First-principles data

Compound & Symmetry & System & Theory & Surface energy [J/m2] \\
\hline
SrFe2As2 & I4/mmm & (107) surface & DFT-r2SCAN & 0.90 \\
Mn9Pd10Ge8(11-2) surface & Cm & - & DFT-r2SCAN & 1.20 \\